HgSO4 in Pmn21 by DFT (r2SCAN) => net moment 0.00 μB/atom
NaGeTe in P4/nmm by DFT (r2SCAN) => net moment 0.00 μB/atom
Zn2Al3Sb3Se2 in Imm2 by hybrid DFT (HSE06) => net moment 0.00 μB/atom
As4SeS4 in C2/c by r²SCAN+rVV10 => net moment 0.00 μB/atom